Crystal & Symmetry & System & Theory & Remark & Result \\
\hline
La₄Bi₂S₉ & Pnma, orthorhombic & N on the S site, site 4c at 0.44 0.25 0.21, in the growth that favours it most & r²SCAN+rVV10 with HSE06 band edges & - & ΔEf(q = +1) with the Fermi energy at the VBM 2.72 eV; ΔEf(q = -1) with the Fermi energy at the VBM 3.88 eV \\
Hf0.5Mn0.5B2 & P6/mmm & random alloy & r2SCAN & - & mean abs. μ_spin in Mn spheres 3.29 Bohr magnetons \\
beta-Ca₃Al₂N₄ & - & Si on the Al site, in the growth that favours it most & r²SCAN with HSE06 band edges & - & ΔEf(q = +1) with the Fermi energy at the VBM -1.74 eV; ΔEf(q = 0) with the Fermi energy at the VBM 1.95 eV; ΔEf(q = -1) with the Fermi energy at the VBM 6.15 eV \\
3C-silicon carbide & - & B on the Si site & HSE06 & at or just beyond a band edge in HSE06 & (0/+) CTL above the VBM 0.01 eV; (0/+) CTL below the CBM 2.22 eV \\